First-principles data

Crystal; Symmetry; Theory; Remark; Result
BaPd2Si; P63/mmc; r²SCAN; -; "electron occupation of the 5p subshell per barium atom 6.0; band center ε_5p − EF of occupied Ba states -13.89 eV; electron occupation of the 4d subshell per palladium atom 9.4; band center ε_4d − EF of occupied Pd states -3.35 eV; electron occupation of the 3p subshell per silicon atom 3.1; band center ε_3p − EF of occupied Si states -3.10 eV"
L21 ScNi₂Sn; -; r²SCAN; -; "R(450 nm) 39 %; R(550 nm) 40 %; R(633 nm) 57 %; R(650 nm) 56 %"
C6H13NO3; P-1; r²SCAN+rVV10; -; "electron DOS effective mass 7.2 mₑ; effective density of states at the conduction band edge at 300 K 4.9e+20 cm⁻³; energy difference between the first and second conduction bands 0.55 eV; hole effective mass 5.3 mₑ; valence-band density-of-states effective mass 8.4 mₑ; effective DOS Nv (T = 300 K) 6.1e+20 cm⁻³"
AgAu₅Ga₂; Immm; r²SCAN; -; "C11 113 GPa; C12 110 GPa; C13 91.1 GPa; C22 171 GPa; C23 135 GPa; C33 156 GPa"
CdPuO4; Cmmm; r²SCAN; -; "nearest-neighbour bond length d(Pu–O) 1.90 angstrom; nearest-neighbour bond length d(Cd–O) 2.21 angstrom"
Sr2I3Cl; C2/m; r²SCAN+rVV10; -; "b-axis electron effective mass 0.78 mₑ; electron effective mass at 3° from the c axis 1.2 mₑ; electron effective mass m* along a direction tilted 3° from the reciprocal axis a* 3.2 mₑ"
Eu₅Nb₄O₁₅; P3̄m1; r²SCAN; -; "ρλ product along the least favorable axis 717 ×10⁻¹⁶ Ω m²; spin polarization P of the electric current 65 %"
Na2W2O7; Cmc21; r²SCAN; -; "average atomic basin volume of sodium from Bader analysis 8.4 Å³; average atomic basin volume of tungsten from Bader analysis 8.9 Å³; average atomic basin volume of oxygen from Bader analysis 14.7 Å³"
Ca₂Ir₂Sn; C2/c; r²SCAN; -; "reflectance dip wavelength 660 nm; reflectance R(λ_dip) 42 %"
Cs₃NaZn₂Sn₂; Pm; HSE06; -; theoretical band gap Eg 0.6 eV
La₂Mg₅; Ibam; r²SCAN; -; "mean Bader charge on lanthanum atoms 0.74 e; mean Bader charge on magnesium atoms -0.30 e"
SrNbO₂N; Ima2; r²SCAN; -; "effective mass of holes in the c direction 0.53 mₑ; mh* along b 4.8 mₑ; effective hole mass parallel to a 19 mₑ"
La5Au2Ga; I4/mcm; r²SCAN; -; net spin moment 0.1 μ_B/atom
ordered Hg₀.₅Zn₀.₅S; I4̄2d; r²SCAN; -; ΔEf -0.6 eV atom⁻¹
MgZr₂Au; P4mm; r²SCAN; metallic, and in good metals electrons carry most of the heat; "Wiedemann–Franz electronic thermal conductivity at 300 K 33 W/mK; bulk-to-shear modulus ratio 1.95; speed of sound (longitudinal) 4.22 km s⁻¹; transverse speed of sound 2.33 km s⁻¹; average speed of sound 2.60 km s⁻¹; Debye temperature TD 280 K; glass limit of κ_lat 0.65 W/mK"
Cs₂RuCl₅F; I4mm; r²SCAN+rVV10; -; net spin moment 0.0 μ_B/atom
Tl₂PtI₄; P4/mmm; r²SCAN + spin-orbit coupling; -; "spin splitting of the valence band 0.00 meV; valence-band spin-splitting constant 0.00 eV Å; conduction band spin-splitting energy 0.00 meV; CB spin-splitting coefficient α 0.00 eV Å"
TiNb₂B₆; P6/mmm; r²SCAN; -; "hyperbolic bandwidth 0.00 eV; mean ε2 over 800–2500 nm (interband only, no Drude term) 30"
MnRhGe; P6₃/mmc; r²SCAN; -; "electron occupation of the 4p subshell per germanium atom 3.0; band center ε_4p − EF of occupied Ge states -4.31 eV"
KCoRhCl₆; C2; r²SCAN+U+rVV10; -; magnetic moment at the Co site 2.67 Bohr magnetons
β-VO(PO₄); Pnma; HSE06; -; theoretical band gap Eg 3.3 eV
CuSeO₄; C222₁; r²SCAN shifted to the HSE06 gap; -; "n(0) 1.77; ε_inf 3.14; index of refraction at 589 nm 1.81; long-wavelength birefringence 0.083; birefringence Δn at 589 nm 0.095; Abbe number Vd 28"
Mg₆GaSn; Amm2; r²SCAN; -; DOS at EF 0.35 per eV per atom
NaTlZrCl₆; P3̄1c; HSE06; -; "theoretical smallest valence-to-conduction band separation at the same k-point 3.94 eV; theoretical Eg (with SOC) 3.70 eV; theoretical direct gap Eg,dir with spin-orbit coupling included 3.87 eV"